Simulation summary

Q: What does r²SCAN, harmonic give for hexagonal Al₃BC (P6₃cm)?
A: The lowest optical phonon frequency ω_opt(Γ) in r2SCAN (< 0 if imaginary) is 119 1/cm, the highest Γ-point phonon frequency without LO-TO splitting (r2SCAN) is 863 1/cm, the lowest wavenumber of the cell-doubling phonons calculated with r2SCAN (negative if imaginary) is 98 1/cm, the largest imaginary phonon frequency (r2SCAN, given as negative, 0 if none) is 0 1/cm, the maximum phonon wavenumber at the r2SCAN level is 863 1/cm and the mean vibrational frequency from the r²SCAN functional is 448 1/cm.

Task: estimate the DFT-r2SCAN result for orthorhombic Sn₆CoSc₂ (Cmmm).
Answer: modulus of elasticity in shear 44 GPa and elastic modulus 109 GPa

Q: What does DFT-r2SCAN give for orthorhombic CeRb₂F₆ (Cmcm) (non-spin-polarized)?
A: The enthalpy of formation is -3.64 eV per atom.

Task: estimate the DFT-r2SCAN result for tetragonal Hf₂Ba₃O₇ (I4/mmm).
Answer: volumetric mass density 7.70 g/cc, decomposition energy (negative if stable) -1 meV/atom and cohesive energy 6.75 eV per atom

Q: What does DFT-r2SCAN give for a (1-20) slab of triclinic SrBa₃Sb₂O₉ (P-1)?
A: The specific surface energy is 1.02 J/m².

Q: What does DFT (LDA) give for cubic Cu₇Ge (Fm-3m)?
A: The calculated energy gap is 0.00 eV.

Q: What does DFT-HSE06 give for monoclinic NbLa₂O₅ (C2/m)?
A: The enthalpy of formation is -3.28 eV per atom.

Q: What does DFT-r2SCAN give for trigonal Ru₅₆Mo₈O (P3m1) (non-spin-polarized)?
A: The volumetric mass density is 12.03 g/cc, the cohesive energy is 6.18 eV per atom and the total DOS at the Fermi energy is 0.682 per eV per atom.

Task: estimate the DFT-r2SCAN result for the (11-1) surface of TaV5C4 (C2/m).
Answer: specific surface energy 2.61 J/m²

Q: What does DFT-HSE06 give for Mg3HgS4 (P-43m)?
A: The enthalpy of formation is -1.24 eV per atom.

Q: What does the study of a defect (r²SCAN+rVV10, along one configuration coordinate) give for bismuth incorporated on the selenium sublattice in rhombohedral Mg₄Se₃S (R3m)?
A: The FWHM of the defect emission band at 300 K is 0.42 eV and the Huang–Rhys parameter S of the defect center is 17.4.

Q: What does r²SCAN+rVV10 give for trigonal silver dicyanamide (P3₁21)?
A: The enthalpy of formation is 0.39 eV per atom.

Task: estimate the DFT-r2SCAN result for cubic PtMnSb (F-43m).
Answer: modulus of elasticity in shear 35 GPa and elastic modulus 96 GPa

Q: What does the study of doping limits (r²SCAN, against HSE06's band edges) give for monoclinic Ba₂O₅S (P2₁/c)?
A: The p-type doping limit above the VBM is 0.54 eV.

Q: What does HSE06 with spin-orbit coupling where it matters, at 300 K give for tetragonal In₃AgAs₂Te₂ (P-4m2)?
A: The hole density-of-states effective mass (HSE06) is 0.28 mₑ.

Task: estimate the r²SCAN+rVV10 result for tetragonal Al₇Ga₈InAg₁₆Te₃₂ (I-4).
Answer: volumetric mass density 5.68 g/cc, decomposition energy (negative if stable) 0 meV/atom and cohesive energy 3.20 eV per atom